{"formula": "RbKNaAgF6", "sg": "F-43m", "xc": "PBEsol+SOC", "density of states within about 0.2 eV of the Fermi level [states/eV per atom]": 0.897}
{"formula": "CeIr3", "sg": "R-3m", "case": "-0.8% uniaxial strain along [11-20]", "xc": "r2SCAN meta-GGA", "remark": "doubtful: the cells may differ in a second way, such as a distortion that only some of them made, so their differences needn't come from the stated change", "density of states within about 0.4 eV of the Fermi level [states/eV per atom]": 1.418, "energy relative to the unstrained cell [meV/atom]": 0.956, "uniaxial stress, positive in tension [GPa]": -0.809}
{"formula": "LaAgOSe", "sg": "P4/nmm", "xc": "HSE06 hybrid DFT", "calculated band gap [eV]": 2.31}
{"formula": "Ca2Rh", "sg": "I4/mmm, no. 139", "xc": "HSE06 hybrid DFT", "density of states within about 0.2 eV of the Fermi level [states/eV per atom]": 0.391, "shear modulus (Hill average) [GPa]": 16.86, "Young's modulus (Hill average) [GPa]": 42.87, "energy relative to the Fm-3m structure [meV/atom]": -98.13, "Poisson's ratio (Hill average)": 0.272, "longitudinal speed of sound in a polycrystal [km/s]": 3.805}
{"formula": "Nb3Ru2Mo2", "sg": "R-3m, no. 166", "xc": "PET-OMat-S (machine-learned potential)", "lowest optical phonon at the zone centre (negative if imaginary) [cm⁻¹]": 115.7}
{"formula": "Zr4C2AsSe", "sg": "P-6m2, no. 187", "case": "in the Ti4C2AsSe lattice", "xc": "optB86b-vdW", "density of states within about 0.2 eV of the Fermi level [states/eV per atom]": 0.369}
{"formula": "Co4P4Se3S", "sg": "R3, no. 146", "case": "+3% (11-20) biaxial strain", "xc": "PET-OMAD-S (machine-learned potential)", "energy relative to the unstrained cell [meV/atom]": 23.71, "mean in-plane stress, positive in tension [GPa]": 8.843}
{"formula": "CuZn2P2O8", "sg": "P-1", "case": "-3.6% biaxial strain in the (100) plane, other dimensions held", "xc": "HSE06 hybrid DFT", "mean distance to the nearest neighbour [Å]": 1.621, "shortest distance from O to its first shell of neighbours [Å]": 1.507, "longest distance from O to its first shell of neighbours [Å]": 1.544}
{"formula": "Sn2PtS3Se3", "sg": "P3m1", "case": "+1% uniaxial strain along [1-100], other dimensions held", "xc": "HSE06+D3", "calculated band gap [eV]": 0.94}
{"formula": "LiZnBN2", "sg": "I-4m2, no. 119", "xc": "DFT-LDA", "mean electron mass [electron masses]": 0.44}
{"formula": "LaPtGaN", "sg": "P4/nmm, no. 129", "xc": "r2SCAN meta-GGA", "lattice constant a [Å]": 3.972, "lattice constant c [Å]": 8.948, "density [g/cm³]": 9.825, "mean distance to the nearest neighbour [Å]": 2.173, "shortest distance from Ga to its first shell of neighbours [Å]": 1.934, "longest distance from Ga to its first shell of neighbours [Å]": 1.934}
{"formula": "SnPt3Te8", "sg": "P-3m1", "xc": "r2SCAN+D3(BJ)", "density [g/cm³]": 9.134, "mean distance to the nearest neighbour [Å]": 2.770, "lattice constant a [Å]": 4.068, "lattice constant c [Å]": 21.88, "mean distance from the Te site to its 3 nearest neighbours [Å]": 2.772}